compound & space group & method & result \\
\hline
pyrochlore lutetium dititanate & - & DFT-PBE & mean atomic volume 11.7 Å3/atom \\
CSi₅ & P3m1, #156 & RPBE & mean atomic volume 17.4 Å3/atom \\
Al3As2Sb & Imm2 & DFT (LDA) & calculated smallest valence-to-conduction band gap at the same k-point 1.121 eV \\
Lu₅Cr₂In₂Al₂ & Pbam, #55 & DFT-PBE & a-axis lattice constant 7.864 Å; lattice parameter b 18.05 Å; length of lattice vector c 3.467 Å \\